Calculations on the reaction SiH2Cl2(g) → SiHCl2* + H* (dissociative adsorption) at neighbouring atoms of two dimers in one row (bare Si and bare Si) on clean Si(001) 2×1 (2.36 nm² cell) with r²SCAN+rVV10 (remark: the path was followed in a higher electronic state) yield a length of the newly formed Si-Si bond in the product of 2.33 Å and a H–Si distance for the bond formed in the reaction, in the product of 1.49 Å.

With r²SCAN+rVV10, we obtain for the reaction SiCl2(g) + Cl* → SiCl3* (insertion in a surface bond) at a surface Si atom on chlorine-covered silicon (001)-2×1 surface with a single subsurface germanium atom immediately under the reacting site (2.36 nm² cell) a length of the newly formed Si-Si bond in the product of 2.36 Å and a Si–Cl distance for the bond formed in the reaction, in the product of 2.05 Å.